Computed values

[r2SCAN] TaVIr2O8 (tantalum vanadium iridium oxide) (space group Immm), +1% equibiaxial strain in (001), other strain components zero: lowest optical phonon at the zone centre (negative if imaginary) = 73.61 cm⁻¹
[HSE06] YFe2GeSi (space group I4mm), +0.75% biaxial strain in the (001) plane (remark: doubtful: the run may have ended in a false, metastable or unconverged electronic or spin state): lowest optical phonon at the zone centre (negative if imaginary) = -558.0 cm⁻¹
[r2SCAN] CdZn2S2Se (space group Imm2): lowest optical phonon at the zone centre (negative if imaginary) = 54.05 cm⁻¹, mean lattice thermal conductivity at 300 K = 8.877 W/(m K), mean lattice thermal conductivity at 300 K with a single isotope of each element = 9.188 W/(m K)
[PBEsol] NbMoB2 (niobium molybdenum boride) (space group Pmc2_1): lowest optical phonon at the zone centre (negative if imaginary) = 161.4 cm⁻¹, electron-phonon coupling constant λ = 0.674, electrons' mean free path at 300 K = 4.929 nm
[HSE06] Ba2TlVO6 (barium thallium vanadium oxide) (space group I4/m) (remark: doubtful): lowest optical phonon at the zone centre (negative if imaginary) = 50.29 cm⁻¹
[r2SCAN] Be3SeTe5Zn3 (space group P3m1): lowest optical phonon at the zone centre (negative if imaginary) = 31.59 cm⁻¹, mean lattice thermal conductivity at 300 K = 13.56 W/(m K), lattice thermal conductivity across the c axis at 300 K = 15.93 W/(m K), mean lattice thermal conductivity at 300 K with a single isotope of each element = 14.41 W/(m K)
[Stillinger-Weber (force field)] ordered CdS0.5Se0.5 (space group I-42d): lowest optical phonon at the zone centre (negative if imaginary) = 112.5 cm⁻¹
[PBEsol] ordered InP0.5As0.5 (space group P3m1), -2.4% (0001) biaxial strain: lowest optical phonon at the zone centre (negative if imaginary) = 34.10 cm⁻¹
[r2SCAN] Cd3Hg2S4Se (space group R3m), +1% (0001) biaxial strain: lowest optical phonon at the zone centre (negative if imaginary) = 19.75 cm⁻¹
[HISS] Nb2WB6 (space group R-3m): lowest optical phonon at the zone centre (negative if imaginary) = 121.9 cm⁻¹
[LDA] V-Cu compound V3Cu (space group Cmmm), under 10 GPa pressure: lowest optical phonon at the zone centre (negative if imaginary) = 107.4 cm⁻¹
[r2SCAN] Lu2PdAg (space group P4/mmm), +1.5% uniaxial strain along [110]: lowest optical phonon at the zone centre (negative if imaginary) = 63.77 cm⁻¹
[PET-OMat-S (machine-learned potential)] Y-Sc-Pt-Al compound YScPt4Al2 (space group P-6m2): lowest optical phonon at the zone centre (negative if imaginary) = 60.10 cm⁻¹
[PBEsol] Ti-Cu-Al compound TiCu3Al4 (space group P4/mmm): lowest optical phonon at the zone centre (negative if imaginary) = 85.92 cm⁻¹
[HSEsol] SrBePH (space group P3m1): lowest optical phonon at the zone centre (negative if imaginary) = 197.8 cm⁻¹
[PBEsol] ordered W0.5Mo0.5Ni (space group Pm): lowest optical phonon at the zone centre (negative if imaginary) = 109.2 cm⁻¹, electron-phonon coupling constant λ = 0.526, electrons' mean free path at 300 K = 4.249 nm